With hybrid DFT (HSE06), we obtain for AgCdAs (Pnma) a theoretical VBM–CBM gap of 0.00 eV.
Calculations on Sc3Te4 (R3m) with r2SCAN+rVV10 yield a theoretical VBM–CBM gap of 0.00 eV.
With DFT (r2SCAN), we obtain for ErVO4 (I41/amd) (remark: 4f levels left out) a theoretical VBM–CBM gap of 3.33 eV.
With hybrid DFT (HSE06), we obtain for BiIr2SbS2 (P21) a theoretical VBM–CBM gap of 1.66 eV.
With hybrid DFT (HSE06), we obtain for ThZnBiN (P4/nmm) a theoretical VBM–CBM gap of 0.48 eV.
With DFT (PBE), we obtain for CuBeP (F-43m) a theoretical VBM–CBM gap of 0.74 eV.
Calculations on Bi3O4Br (P2/c) with hybrid DFT (HSE06) yield a theoretical VBM–CBM gap of 3.47 eV.
With DFT (PBE), we obtain for Hf4Ta2V7Mo5 (C2/m) a theoretical VBM–CBM gap of 0.00 eV.
With hybrid DFT (HSE06), we obtain for KAuF4 (potassium tetrafluoroaurate) (Cc) a theoretical VBM–CBM gap of 4.87 eV.
With r2SCAN+rVV10, we obtain for K2CuAuBr6 (P21/c) a theoretical VBM–CBM gap of 0.24 eV.
Calculations on orthorhombic LaYO3 (Pnma) with DD-r2SCANH with spin-orbit coupling yield a theoretical VBM–CBM gap of 7.32 eV.
With hybrid DFT (HSE06), we obtain for In2WO6 (P42/mnm) a theoretical VBM–CBM gap of 3.07 eV.
With hybrid DFT (HSE06), we obtain for LiHS (lithium hydrosulfide) (Fdd2) a theoretical VBM–CBM gap of 4.97 eV.
Calculations on Cs2NiBr6 (Fm-3m) with hybrid DFT (HSE06) yield a theoretical VBM–CBM gap of 1.20 eV.
With DFT (r2SCAN), we obtain for ReF4 (C2/m) a theoretical VBM–CBM gap of 1.74 eV.
With hybrid DFT (HSE06), we obtain for K3AsTe4 (Pnma) a theoretical VBM–CBM gap of 1.09 eV.
Calculations on Li3Ag2F10 (Cmm2) with DFT (r2SCAN) yield a theoretical VBM–CBM gap of 0.58 eV.
With hybrid DFT (HSE06), we obtain for Sr(OH)Br (C2/m) a theoretical VBM–CBM gap of 5.75 eV.
Calculations on Tl2O (P-3m1) with vdW-DF-cx yield a theoretical VBM–CBM gap of 0.37 eV.
With hybrid DFT (HSE06), we obtain for CuZn2GaTe4 (I-42m) a theoretical VBM–CBM gap of 1.68 eV.
Calculations on Mg5N2TeF2 (I4/mmm) with r2SCAN+rVV10 yield a theoretical VBM–CBM gap of 2.25 eV.
With hybrid DFT (HSE06), we obtain for NaCuTe (F-43m) a theoretical VBM–CBM gap of 1.61 eV.
Calculations on BaHgO2 (R-3m) with HSE06 with spin-orbit coupling yield a theoretical VBM–CBM gap of 3.91 eV.
With DD-r2SCANH with spin-orbit coupling, we obtain for BiAlO3 (Cm) a theoretical VBM–CBM gap of 3.34 eV.